Computed values

Calculations on AlRh<sub>12</sub>Fe<sub>3</sub> in No. 123 with r²SCAN yield a Fe 3d electron count per atom (filled states) of 6.4, an E<sub>F</sub>-referenced center of mass of the occupied Fe 3d partial DOS of -3.60 eV, a Rh 4d electron count per atom (filled states) of 8.3, an E<sub>F</sub>-referenced center of mass of the occupied Rh 4d partial DOS of -2.82 eV, an Al 3p electron count per atom (filled states) of 2.1 and an E<sub>F</sub>-referenced center of mass of the occupied Al 3p partial DOS of -3.96 eV.